Simulation summary

Compound, Symmetry, Theory, ΔEf [eV per atom]
CaCu2GeSe4, "I-42m, tetragonal", PBEsol, -0.60
Cs3SF, "Pm-3m, cubic", TM, -1.71